First-principles data

Crystal, Space group, System, Functional, Result
Ba3SrNb2O9, P63/mmc, at p = 4 GPa, WC, hole eff. mass (directional harmonic avg.) 2.250 m₀
La4Fe3Si5, Amm2, -, PBE, lattice constant a 17.41 Å; unit cell dimension b 4.085 Å; lattice constant c 7.057 Å